First-principles data

According to scalar-relativistic r2SCAN, an isolated neutral Mn–Os atom pair (lowest-energy electronic solution found, vs. two non-interacting atoms) (remark: not checked against measurements) has an interaction energy ΔE_int at 0.7 Å of 697.7 eV, an interaction energy ΔE_int at 0.8 Å of 389.3 eV and an interaction energy ΔE_int at 0.9 Å of 223.5 eV.
According to a mean-field microkinetic model on RPBE//rev-vdW-DF2 (worse than guessing on published processes), ruthenium thermal ALD on the Ru(0001) surface by alternating Ru(Me-amd)2(CO)2 and Si2H6 pulses (doses: 10 Pa for 2 s then 100 Pa for 10 s, with 5 s purges, Me-amd: N,N'-dimethylacetamidinate) (remark: this model missed its lab check; the model has no sink for the precursor's carbon, so any that stays limits growth; no growth of Ru, with solid Ru2Si3 favoured; that may be false, as this functional puts deposition too far uphill) has a net Ru deposition per ALD cycle at 100 °C of 0.00 atoms/nm², a net Ru deposition per ALD cycle at 200 °C of 0.00 atoms/nm², a net Ru deposition per ALD cycle at 300 °C of 0.00 atoms/nm² and a net Ru deposition per ALD cycle at 400 °C of 0.00 atoms/nm².